Simulation summary

According to DFT-r2SCAN, Ag3Al5 [Cmm2] has a mean atomic volume of 16.4 Å3/atom.